- BiO3Rb (Pm-3m, #221): r²SCAN ρ 7.45 g/cm3, formation energy with respect to competing phases 84 meV per atom, electronic density of states at the Fermi level N(E_F) 0.44 per eV per atom
- FHSr (P-62m, #189): r2SCAN, fully quasi-harmonic r2SCAN full-QHA average linear CTE at 300 K 20.3 ×10⁻⁶ K⁻¹
- GeI2La2 (P-3m1, #164): r2SCAN, of the electrons alone, at long wavelengths Δn 1.275, index of refraction (n) 3.236
- Ba2MgTeO6 (Fm-3m): r2SCAN+rVV10 volume 13.3 Å3/atom
- half-Heusler LiMgSb: r2SCAN, averaged at 300 K ⟨m_h*⟩ 0.48 m_0
- HgNaO4P (Cmcm, #63): r²SCAN volume 12.9 Å3/atom
- BNNb2 (Cmcm, #63): r2SCAN, fully quasi-harmonic r2SCAN full-QHA average linear CTE at 300 K 6.1 ×10⁻⁶ K⁻¹
- Rb5Na7Lu4F24 (P2), compare: mixture: RPBE against the same mixture energy above the competing-phase mixture (RPBE) 2 meV per atom
- Br2CsF (P2/m, #10): r²SCAN net spin moment 0.00 Bohr magnetons per atom
- BeCuPt (Cmcm, #63): r2SCAN with the coupling to phonons electronic specific heat coefficient γ calculated with r2SCAN 2.73 mJ/(mol K²)
- Ra2SrCl6 (Immm): HSE calculated energy band gap 6.46 eV
- ordered PdSb0.5As0.5 (P-6m2, #187): GGA-PBEsol volume 18.7 Å3/atom
- Bi2TeY (Cmcm, #63): r²SCAN solar absorptance of a flat surface 44 %, −ε′/ε″ (633 nm) 0.07, reflectivity at 633 nm 60 %, luminous transmittance in daylight (10 nm film) 21 %
- NaPb3S4 (Pm-3m, #221): r²SCAN net spin moment 0.00 Bohr magnetons per atom
- Li2NiSi (F-43m, #216): r2SCAN, for the best-conducting or the mean polarisation lowest plasmon energy (best-conducting or mean polarization) 16.65 eV
- Li4S (I41/amd, #141): r2SCAN+rVV10 formation energy from the elements -0.80 eV/atom
- PbGa2O4 (Ama2): HSE calculated energy band gap 4.78 eV
- CTl2Y2 (P-3m1, #164), wavelength: 633, thickness: 10: r2SCAN+rVV10, for the best-conducting or the mean polarisation lowest plasmon energy (best-conducting or mean polarization) 11.48 eV
- BeN4Ti3 (R3m, #160): r²SCAN volume 9.2 Å3/atom
- IInLi (P4/nmm, #129): r2SCAN+rVV10, for the best-conducting or the mean polarisation lowest plasmon energy (best-conducting or mean polarization) 3.80 eV
- YScB4 (P6/mmm): r²SCAN net spin moment 0.00 Bohr magnetons per atom
- GaSnSr (P63mc, #186): r²SCAN line resistivity at 8 nm linewidth and 300 K (square cross-section, r2SCAN) 38.2 μΩ cm
- B2InLi2 (R-3m, #166): r2SCAN+rVV10 formation energy from the elements -0.18 eV/atom
- KSbCl2F2 (P21/m): r²SCAN net spin moment 0.00 Bohr magnetons per atom